Calculated properties

[PBEsol+D3(BJ)] trigonal InAl₂P₃ (space group P3m1): CBM effective mass = 0.34 m_0
[RPBE] tetragonal GaAl₂As₃ (space group I-4m2): CBM effective mass = 0.10 m_0